| compound | symmetry | system | theory | remark | slope of the formation energy with tensile biaxial strain in the (001) plane (charge +1, Fermi level at the valence band top) [meV/%] | slope of the formation energy with tensile strain under uniaxial stress along [100] (charge +1, Fermi level at the valence band top) [meV/%] |
|---|---|---|---|---|---|---|
| monoclinic HfO2 | P21/c | C on O's site next to Mg on Hf's site, in its lowest form at each charge | DD-r2SCAN | the supercell may bias an open shell's anisotropy; not checked against measurements | 20 | -51 |